Relaxed structures from a DFT study of C substituting for Si at the coincidence interface of Si-terminated NiSi2(111) with Si-terminated 3C-SiC(111)

They can include metastable forms and reference structures, such as a clean host or a free molecule. Learned potentials proposed many of the starting structures, and made any amorphous part.

A slab (C53Ni36Si123, net moment 9.7 μB), relaxed in r2SCAN with the first 53 atoms held:
212
Lattice="11.424 0 0 -5.712 9.8935 0 0 0 33.66" pbc="T T F"
Si -5.708 9.89 13.763
Si 3.042 0.821 14.028
Si 6.178 1.5 14.024
Si 9.194 2.215 14.028
Si 0.776 2.957 14.002
Si 3.931 3.791 14.024
Si 7.038 4.592 14.024
Si 4.911 6.846 14.028
Si -3.531 7.741 14.002
Si 2.766 9.078 14.002
Si -1.379 5.365 14.056
Si 1.758 6.009 14.056
Si -0.368 8.403 14.056
C 9.785 0.465 14.499
C 1.231 1.185 14.499
C 6.131 8.232 14.499
C -1.005 3.548 14.603
C 2.133 4.172 14.607
C -3.157 5.958 14.607
C 0.004 6.592 14.64
C 3.144 7.24 14.603
C -2.128 8.987 14.603
C 1.035 9.646 14.607
C 4.431 2.074 14.676
C 7.415 2.792 14.676
C 5.301 5.017 14.676
Si 5.716 3.294 16.214
Si -5.708 9.89 16.165
Si -1.512 3.404 16.433
Si 1.989 3.573 16.428
Si -3.604 6.382 16.428
Si 3.522 6.873 16.433
Si -1.999 9.499 16.433
Si 1.626 9.821 16.428
Si 0.004 6.592 16.542
Ni 3.898 2.085 16.847
Ni 7.672 2.324 16.847
Ni 5.577 5.473 16.847
Ni 0.246 2.234 17.307
Ni -3.891 8.561 17.307
Ni 3.656 8.981 17.307
Ni -1.802 5.4 17.468
Ni 1.938 5.625 17.468
Ni -0.126 8.751 17.468
Si 2.005 0.93 17.752
Si 5.745 1.109 17.826
Si 9.618 1.262 17.752
Si 3.809 4.361 17.826
Si 7.593 4.412 17.826
Si 5.524 7.69 17.752
Si 0.129 4.414 18.026
Si -1.945 7.572 18.026
Si 1.827 7.79 18.026
C 6.162 8.106 5.718
Si 3.096 0.778 6.456
Si 6.157 1.518 6.488
Si 9.239 2.278 6.463
Si 0.87 3.043 6.458
Si 3.958 3.813 6.479
Si 7.047 4.544 6.473
Si -1.311 5.343 6.46
Si 1.767 6.07 6.46
Si -0.436 8.358 6.459
Si 2.617 9.123 6.451
Si 4.905 6.902 6.596
Si -3.589 7.632 6.591
Si 5.737 9.8 6.587
C 9.687 0.465 7.025
C 1.315 1.232 7.025
C -3.095 5.858 7.048
C 3.113 7.357 7.029
C -2.223 8.876 7.029
C 4.403 2.04 7.085
C 7.485 2.776 7.085
C -0.884 3.56 7.058
C 2.198 4.301 7.076
C 5.301 5.102 7.055
C 0.014 6.595 7.072
C 0.871 9.629 7.077
C 6.159 8.114 7.377
Si 9.669 0.487 8.972
Si 1.319 1.264 8.972
Si 4.396 2.029 8.993
Si 7.478 2.784 8.994
Si -0.881 3.559 8.968
Si 2.193 4.311 8.989
Si 5.287 5.078 9.005
Si -3.07 5.84 8.999
Si 0.008 6.59 8.986
Si 3.085 7.345 8.979
Si -2.189 8.879 8.978
Si 0.883 9.626 8.986
Si 6.166 8.114 9.17
C -0.45 1.78 9.538
C 4.839 0.247 9.585
C 7.915 0.997 9.58
C 2.629 2.537 9.582
C 5.718 3.298 9.596
C 8.791 4.064 9.586
C 0.434 4.819 9.593
C 3.52 5.575 9.589
C 6.612 6.327 9.646
C -1.746 7.109 9.589
C 1.331 7.848 9.587
C 4.381 8.605 9.6
C -3.919 9.403 9.599
Si -0.464 1.776 11.441
Si 4.84 0.254 11.508
Si 7.916 0.987 11.5
Si 2.618 2.545 11.501
Si 5.716 3.294 11.515
Si 8.789 4.054 11.509
Si 0.422 4.815 11.511
Si 3.523 5.574 11.511
Si 6.621 6.336 11.538
Si -1.742 7.12 11.514
Si 1.335 7.84 11.512
Si 4.393 8.599 11.478
Si -3.919 9.42 11.478
C -5.708 9.892 11.927
C 3.092 0.797 12.108
C 6.156 1.511 12.108
C 9.203 2.267 12.091
C 0.832 3.032 12.084
C 3.953 3.806 12.111
C 7.044 4.556 12.126
C -1.335 5.341 12.129
C 1.758 6.057 12.129
C 4.861 6.824 12.106
C -3.489 7.655 12.095
C -0.409 8.378 12.127
C 2.663 9.091 12.097
Si 3.835 2.171 19.272
Si 7.633 2.23 19.263
Si 5.683 5.488 19.274
Si 0.055 2.21 19.525
Si -3.816 8.747 19.528
Si 3.784 8.828 19.525
Si -1.872 5.473 19.665
Si 1.918 5.531 19.667
Si -0.029 8.783 19.665
Ni 1.983 1.083 20.194
Ni 5.747 1.164 20.185
Ni 9.501 1.176 20.174
Ni 3.851 4.34 20.195
Ni 7.552 4.386 20.184
Ni 5.662 7.637 20.194
Ni 0.035 4.374 20.399
Ni -1.933 7.678 20.403
Ni 1.915 7.735 20.398
Si 0.001 0.002 20.912
Si 3.846 0.018 21.031
Si 7.63 0.063 21.025
Si 1.954 3.261 21.041
Si 9.493 3.316 21.026
Si 3.809 6.559 21.042
Si 7.564 6.57 21.027
Si 5.716 3.298 21.063
Si 0.006 6.596 21.107
Si 1.947 1.103 22.549
Si 9.505 1.13 22.526
Si 5.706 7.662 22.549
Si 5.726 1.138 22.553
Si 3.842 4.37 22.573
Si 7.583 4.389 22.551
Si 0.013 4.394 22.681
Si -1.908 7.693 22.687
Si 1.911 7.708 22.681
Ni -0.003 0.005 23.227
Ni 3.841 0.027 23.342
Ni 7.62 0.04 23.348
Ni 9.494 3.309 23.342
Ni 7.591 6.571 23.344
Ni 1.937 3.285 23.368
Ni 5.719 3.298 23.415
Ni 0.011 6.596 23.405
Ni 3.817 6.568 23.362
Si -0.004 2.194 24.098
Si -3.796 8.793 24.089
Si 3.816 8.801 24.097
Si 3.821 2.18 24.209
Si 7.619 2.209 24.186
Si -1.916 5.517 24.165
Si 1.901 5.491 24.185
Si 5.725 5.5 24.207
Si -0.002 8.802 24.165
Si 11.414 0.011 25.637
Si 7.626 0.028 25.715
Si 1.93 3.298 25.736
Si 9.506 3.29 25.713
Si 3.818 6.576 25.734
Si 5.714 3.302 25.77
Si -3.775 6.606 25.785
Si -0.037 6.622 25.826
Si -1.888 9.863 25.787
Ni -3.868 8.834 26.305
Ni 0.004 2.197 26.374
Ni -1.905 5.433 26.388
Ni 1.925 5.484 26.441
Ni 0.067 8.836 26.39
Ni 3.817 8.795 26.372
Ni 3.814 2.216 26.474
Ni 7.619 2.204 26.475
Ni 5.7 5.489 26.473
Si 1.909 1.067 27.105
Si 9.537 1.093 27.087
Si -0.01 4.407 27.115
Si 1.896 7.699 27.117
Si 5.744 7.711 27.102
Si 5.702 1.079 27.168
Si 3.81 4.399 27.164
Si 7.631 4.427 27.17

A slab (C53Ni36Si123, net moment 12.7 μB), relaxed in r2SCAN with the first 53 atoms held:
212
Lattice="11.424 0 0 -5.712 9.8935 0 0 0 33.66" pbc="T T F"
Si -5.708 9.89 13.763
Si 3.042 0.821 14.028
Si 6.178 1.5 14.024
Si 9.194 2.215 14.028
Si 0.776 2.957 14.002
Si 3.931 3.791 14.024
Si 7.038 4.592 14.024
Si 4.911 6.846 14.028
Si -3.531 7.741 14.002
Si 2.766 9.078 14.002
Si -1.379 5.365 14.056
Si 1.758 6.009 14.056
Si -0.368 8.403 14.056
C 9.785 0.465 14.499
C 1.231 1.185 14.499
C 6.131 8.232 14.499
C -1.005 3.548 14.603
C 2.133 4.172 14.607
C -3.157 5.958 14.607
C 0.004 6.592 14.64
C 3.144 7.24 14.603
C -2.128 8.987 14.603
C 1.035 9.646 14.607
C 4.431 2.074 14.676
C 7.415 2.792 14.676
C 5.301 5.017 14.676
Si 5.716 3.294 16.214
Si -5.708 9.89 16.165
Si -1.512 3.404 16.433
Si 1.989 3.573 16.428
Si -3.604 6.382 16.428
Si 3.522 6.873 16.433
Si -1.999 9.499 16.433
Si 1.626 9.821 16.428
Si 0.004 6.592 16.542
Ni 3.898 2.085 16.847
Ni 7.672 2.324 16.847
Ni 5.577 5.473 16.847
Ni 0.246 2.234 17.307
Ni -3.891 8.561 17.307
Ni 3.656 8.981 17.307
Ni -1.802 5.4 17.468
Ni 1.938 5.625 17.468
Ni -0.126 8.751 17.468
Si 2.005 0.93 17.752
Si 5.745 1.109 17.826
Si 9.618 1.262 17.752
Si 3.809 4.361 17.826
Si 7.593 4.412 17.826
Si 5.524 7.69 17.752
Si 0.129 4.414 18.026
Si -1.945 7.572 18.026
Si 1.827 7.79 18.026
Si 3.086 0.76 6.504
Si 6.155 1.518 6.52
Si 9.225 2.284 6.504
Si 0.881 3.048 6.5
Si 3.958 3.802 6.52
Si 7.034 4.563 6.52
Si -1.316 5.331 6.501
Si 1.756 6.079 6.501
Si 4.836 6.839 6.504
Si -3.504 7.604 6.5
Si -0.428 8.366 6.501
Si 2.635 9.124 6.5
Si -5.708 9.89 6.496
C 9.666 0.502 7.077
C 1.322 1.27 7.077
C 4.398 2.027 7.109
C 7.473 2.787 7.109
C -0.879 3.556 7.082
C 2.198 4.31 7.101
C 5.277 5.069 7.109
C -3.07 5.833 7.101
C 0.004 6.592 7.097
C 3.075 7.346 7.082
C 6.159 8.112 7.077
C -2.184 8.875 7.082
C 0.883 9.633 7.101
Si 9.665 0.497 8.979
Si 1.319 1.273 8.979
Si 4.396 2.027 9.013
Si 7.473 2.784 9.013
Si -0.882 3.557 8.986
Si 2.194 4.313 9.007
Si 5.278 5.071 9.013
Si -3.065 5.835 9.007
Si 0.004 6.592 9.004
Si 3.075 7.342 8.986
Si 6.164 8.113 8.979
Si -2.182 8.877 8.985
Si 0.883 9.628 9.007
C 4.84 0.249 9.614
C 7.911 1 9.608
C -0.451 1.783 9.561
C 2.631 2.541 9.608
C 5.716 3.294 9.624
C 8.791 4.059 9.614
C 0.433 4.82 9.614
C 3.516 5.576 9.614
C 6.605 6.342 9.608
C -1.746 7.107 9.614
C 1.324 7.85 9.614
C 4.396 8.602 9.561
C -3.933 9.391 9.561
Si -0.465 1.776 11.446
Si 4.409 8.594 11.446
Si -3.933 9.406 11.446
Si 4.838 0.255 11.517
Si 7.914 0.986 11.508
Si 2.618 2.544 11.508
Si 5.716 3.294 11.523
Si 8.787 4.054 11.517
Si 0.421 4.815 11.52
Si 3.522 5.575 11.517
Si 6.615 6.352 11.508
Si -1.744 7.12 11.52
Si 1.334 7.842 11.52
C -5.708 9.89 11.93
C 3.082 0.79 12.11
C 6.154 1.512 12.127
C 9.202 2.266 12.11
C 0.831 3.031 12.098
C 3.953 3.806 12.127
C 7.04 4.565 12.127
C -1.336 5.341 12.144
C 1.758 6.057 12.143
C 4.864 6.827 12.11
C -3.494 7.656 12.098
C -0.41 8.378 12.144
C 2.674 9.089 12.098
Si 3.841 2.167 19.264
Si 7.634 2.247 19.257
Si 5.681 5.486 19.267
Si 0.046 2.205 19.525
Si -3.823 8.739 19.529
Si 3.777 8.822 19.528
Si -1.869 5.472 19.672
Si 1.916 5.519 19.672
Si -0.025 8.773 19.671
Ni 1.989 1.082 20.174
Ni 5.768 1.167 20.158
Ni 9.479 1.181 20.166
Ni 3.853 4.327 20.19
Ni 7.552 4.409 20.2
Ni 5.659 7.62 20.192
Ni 0.033 4.363 20.41
Ni -1.942 7.675 20.416
Ni 1.914 7.717 20.415
Si 11.411 0.003 20.859
Si 3.864 0.033 20.995
Si 7.631 0.049 21.037
Si 1.953 3.253 21.038
Si 9.482 3.315 21.038
Si 5.726 3.296 21.056
Si 3.811 6.543 21.053
Si -0.002 6.585 21.126
Si 7.557 6.585 21.086
Si 1.929 1.091 22.537
Si 5.76 1.146 22.518
Si 9.485 1.127 22.544
Si 3.842 4.35 22.56
Si 7.578 4.425 22.577
Si 5.67 7.675 22.573
Si 0.005 4.34 22.707
Si -1.918 7.7 22.711
Si 1.942 7.693 22.715
Ni 11.378 0.014 23.094
Ni 3.903 0.045 23.271
Ni 9.466 3.319 23.349
Ni 7.61 0.007 23.365
Ni 1.946 3.263 23.36
Ni 5.73 3.296 23.405
Ni 3.823 6.527 23.378
Ni 0 6.567 23.422
Ni 7.58 6.627 23.459
Si -3.892 8.901 23.973
Si -0.017 2.099 24.152
Si 3.832 2.188 24.189
Si 7.617 2.171 24.187
Si 1.908 5.448 24.166
Si -1.935 5.495 24.196
Si 5.715 5.472 24.237
Si 0.01 8.775 24.161
Si 3.894 8.818 24.183
C -3.596 9.507 25.65
Si 3.922 0.05 25.664
Si 1.92 3.241 25.726
Si 9.493 3.253 25.721
Si 3.813 6.509 25.748
Si 1.89 9.835 25.745
Si 5.721 3.224 25.768
Si -0.022 6.534 25.777
Si 7.564 6.526 25.881
Ni -0.027 2.243 26.397
Ni 1.891 5.441 26.44
Ni 3.757 8.68 26.437
Ni 7.637 2.114 26.461
Ni 3.826 2.162 26.495
Ni -1.917 5.435 26.471
Ni 5.672 5.385 26.526
Ni -0.034 8.728 26.463
Si 1.756 0.93 26.897
Si 9.638 0.978 26.954
Si -0.013 4.352 27.149
Si 1.885 7.634 27.14
Si 5.721 1.049 27.222
Si 3.765 4.331 27.192
Si 7.611 4.301 27.186
Ni -3.863 8.437 27.151
Si 5.557 7.568 27.274
Si -1.841 7.559 27.36
